Simulation summary

We ran HSE06 on Al substituting for As (next to 6 Cr and 3 Ti) in TiCrAs (P-62m) (1 in 9) (remark: doubtful: it includes the strain energy of another functional's geometry) and found that its substitutional energy is -0.9 eV.
When Eu substituting for Ba in BaSr2SnN (P2/m) (1 in 6) is calculated with PBEsol, the substitutional energy is -1.0 eV.
When Mn substituting for Fe (site 1 of 2) in FeCl3 (P1) (1 in 8) is calculated with SevenNet-l3i5+D3(BJ) (machine-learned potential), the substitutional energy is -0.4 eV.
We ran r²SCAN on Ti substituting for Mo (8-fold site) in Nb3WMo2Co7 (R3m) (1 in 8) (remark: doubtful: it includes the strain energy of another functional's geometry) and found that its substitutional energy is -0.5 eV.
When Mg substituting for Ru in RuAl6 (Cmcm) (1 in 4) is calculated with HSE06, the substitutional energy is 4.9 eV.
When a Hf dopant on a Ta site in ordered Ta0.5Nb0.5Mo (#123) (substitution level 1/8) is calculated with r2SCAN+SOC, the substitutional energy is 0.5 eV.
When a Ga dopant on a Ge site in TiIrGe (#187) (substitution level 1/12) is calculated with PBEsol, the substitutional energy is 0.1 eV.
When a Re dopant on a Mg site in rocksalt MgSe (#225) (substitution level 1/16) is calculated with WC (remark: doubtful: it includes the strain energy of another functional's geometry), the substitutional energy is 6.0 eV.